{"compound": "amorphous InZnO_x (In/Zn = 1/3)", "system": "O atom (bonded to 4 Zn; to 1 In and 3 Zn without the defect; 3.47 Å from the defect) at an O vacancy (charge 0; the missing O was bonded to 2 In and 2 Zn; nearest metals In at 1.7 Å, Zn at 2.3 Å, In at 2.5 Å, Zn at 2.6 Å and Zn at 3.1 Å)", "method": "DFT (r2SCAN)", "remark": "not checked against measurements; a learned potential made the glass; it may ionize in a larger cell; includes a lasting rearrangement of the glass; with the core hole its sign may differ", "O 1s binding energy shift in the initial-state approximation, relative to the O mean in the pristine film [eV]": 0.15, "O 1s binding energy shift without final-state effects, relative to the same atom in the absence of the defect [eV]": 0.00}